Crystal, Space group, Case, Method, Remark, Result
CoGe, Pnma, -, RPA@r2SCAN, -, formation energy -0.12 eV/atom
CdZn4Se2Te3, R3m, "uniaxial ε_[1-100] = +2%, ε_⊥ = 0", hybrid DFT (HSE06), -, mean distance to the nearest neighbour 2.587 Å; shortest distance from Te to its first shell of neighbours 2.654 Å; longest distance from Te to its first shell of neighbours 2.820 Å
CsNaSn2Cl6, R3, -, AM05, -, theoretical band gap 3.06 eV
Li2ScTlS2Se2, P1, "ε_[010] = -1.5%, uniaxial", hybrid DFT (HSE06), -, lattice constant a 5.910 Å; lattice constant b 5.793 Å; lattice constant c 7.137 Å; density 4.043 g/cm³; mean distance to the nearest neighbour 2.489 Å; shortest distance from Tl to its first shell of neighbours 2.554 Å
SnTaSbO6, C2, -, vdW-DF-cx, doubtful: it includes the strain energy of another functional's geometry, energy of mixing from SnSb2O6 and SnTa2O6 in the C2/c structure -7.383 meV/atom
SnSiO4, Cmmm, -, rigid-ion Morse (force field), -, volume 10.1 Å³/atom
CaAuSb, P6_3mc, "ε_[1-100] = +2.4%, uniaxial", PET-OMat-S (machine-learned potential), -, "energy relative to the unstrained cell 2.991 meV/atom; uniaxial stress, positive in tension 1.504 GPa"
InGaAlBSb4, I-4, -, DFT (r2SCAN), -, lowest optical phonon at the zone centre (negative if imaginary) 63.99 cm⁻¹
SrCa2SSe2, Immm, -, DFT (LDA), -, theoretical smallest direct gap 2.414 eV
Ti2NbCuAl4, Pmmm, -, DFT (r2SCAN), -, density 4.851 g/cm³; mean distance to the nearest neighbour 2.724 Å; lattice constant a 3.787 Å; lattice constant b 4.035 Å; lattice constant c 8.065 Å; mean distance from the Cu site to its 12 nearest neighbours 2.758 Å
Ga5Al3Sb4As4, Amm2, -, hybrid DFT (HSE06), -, theoretical band gap 0.92 eV
Au2TiF6, P-31m, -, PET-MAD-S 1.6+D3(BJ) (machine-learned potential), -, formation energy -2.26 eV/atom